Simulation summary

compound  space group  case  functional  remark  result
the reaction Si2Cl6* → 2 SiCl3* on Si-terminated IrSi(011) (axes b < a < c) precovered with 7.6 Cl per nm²  -  1.57 nm² cell  optB88-vdW//rev-vdW-DF2  the same calculation in rev-vdW-DF2 missed its lab check on clean surfaces' barriers; the layer rearranges into a higher form than its reference, and a lower one may exist; only an estimate, as no saddle converged  activation barrier from the adsorbed reactant 3.39 eV; energy of the transition state relative to the gas-phase reactant 2.78 eV
monoclinic HfO2  P21/c  Ti on Hf's site next to interstitial O, charge +1, spin 1/2, about C1 symmetry, nucleus: Ti with 7 O at 1.88 to 2.28 Å, part of the defect, 2.96 Å from the atom with the most spin  HSE06  transition-metal guests' couplings missed their lab check  principal ⁴⁷Ti hyperfine value (smallest in size) 0.40 MHz; principal ⁴⁷Ti hyperfine value (middle in size) 0.55 MHz; principal ⁴⁷Ti hyperfine value (largest in size) 0.75 MHz; core-polarization part of the isotropic ⁴⁷Ti hyperfine coupling -0.33 MHz
N on Si's site with added H near the interface of pseudomorphic Si0.75Ge0.25 on Si(001)  -  7.2 Å deep in Si, measured from interface 1  HISS  one site in one model; not checked against measurements  binding energy (positive if bound) relative to a free H atom (charge 0 before and after) 2.99 eV; binding energy (positive if bound) relative to a free H atom (Fermi level at the VBM of Si0.75Ge0.25) 2.77 eV; binding energy (positive if bound) relative to a free H atom (Fermi level at mid-gap of Si0.75Ge0.25) 2.99 eV; binding energy (positive if bound) relative to a free H atom (Fermi level at the CBM of Si0.75Ge0.25) 2.74 eV
InGaZnO4 (amorphous, quench rate = 3 K/ps)  -  In atom (bonded to 6 O; 3.66 Å from the defect) at interstitial H (charge +1; as a hydroxyl; nearest metals Zn at 2.3 Å, Zn at 2.4 Å, Zn at 2.5 Å, Ga at 2.6 Å and In at 2.9 Å)  HSE06 on r2SCAN geometries  such values missed their lab check, which had only other elements; a learned potential made the glass; includes a lasting rearrangement of the glass  quadrupole coupling C_Q of ¹¹⁵In 124 MHz
interstitial Bi in amorphous Ti47N33O20  -  geometry-optimized from the largest cavities, site average  r2SCAN  not checked against measurements; a learned potential made the glass  solution energy (against bulk Bi) 1.95 eV
amorphous InGaZnO_x (In/Ga/Zn molar ratio 3/2/1)  -  O atom (bonded to 2 In and 1 Ga at 1.84 to 2.15 Å), defect-free, melt-quenched sample 3  r2SCAN  such values missed their lab check; a learned potential made the glass  quadrupole coupling C_Q of ¹⁷O 4.60 MHz; field-gradient asymmetry η 0.31
one Se atom on suspended monolayer hexagonal BN with a tetravacancy of one N and its three bonded neighbours  -  -  HSE06-D3(BJ) on r2SCAN+rVV10 geometries  r2SCAN+rVV10 missed the one such barrier measured; bonds of the sheet break open; the top is no saddle, but the path's highest minimum; partly strain, at r2SCAN+rVV10's lattice constant  energy relative to the free atom (at the transition state for passing through) -6.07 eV; energy relative to an adatom on the pristine sheet (at the transition state for passing through) -5.59 eV
amorphous In-Ga-Zn oxide (In:Ga:Zn = 1:4:1)  -  In atom (bonded to 5 O at 2.12 to 2.18 Å), defect-free, quenched sample 5  HSE06 on r2SCAN geometries  such values missed their lab check, which had only other elements; a learned potential made the glass  quadrupole coupling C_Q of ¹¹⁵In -198 MHz
Q³ α-cristobalite SiO2(101) surface (4.9 SiOH nm⁻²)  -  band of the antisymmetric C-H stretch of CH3 bonded to N (the higher in wavenumber of 2 such; 2 modes per cell) at the reacting site before the step O-Hf(C5H5)(NMe2)(OH)* + H2O → O-Hf(C5H5)(OH)2* + HNMe2 (earlier: HfCp(NMe2)3 binds at O-H and loses NMe2 as HNMe2, then H2O replaces the grafted group's NMe2 with OH, releasing HNMe2), 1.6 nm² per periodic cell  PBEsol  not checked against measurements; rough, from few k-points  infrared intensity (per cell, summed over both in-plane directions) 35 km/mol
the reaction Ir(CH2CHCH2)(CO)3(g) + 19/2 O3(g) → Ir(s) + 6 CO2(g) + 2 H2(g) + 19/2 O2(g) + 1/2 H2O(g)  -  -  ωB97M(2) with measured sublimation enthalpies  the same calculation in ωB97M-V missed its lab check  reaction enthalpy at 298 K -38.36 eV
m-ZrO2  -  F–F defect pair (F_i–F_O), charge -1, spin 1/2, on the O site with 3 Zr at a mean 2.09 Å, about C1 symmetry, nucleus: Zr with 6 O at 2.03 to 2.30 Å and 1 F at 2.34 Å, 3.42 Å from the atom with the most spin  PBEsol on HSE06 geometries  hardly checked against measurements for such a metal; the orbital term is left out, and may be large; the isotropic part lacks core polarization  axial ⁹¹Zr hyperfine coupling b (A∥ = a + 2b) -1.56 MHz
Cu at the Σ11 (113)[1-10] symmetric tilt grain boundary in fcc Al  -  substitutional at Al site, 7.56 solute atoms/nm²  PBEsol + Landauer transport  the same calculation in r2SCAN missed its lab check on pure metals' clean boundaries; the solute changed the boundary's structure; may not be converged  specific resistance added to the clean boundary's 0.146 fΩ m²; specific resistance 0.435 fΩ m²; mean electron reflection probability 39.8 %; Landauer conductance per area 0.9128 ×10¹⁵ S/m²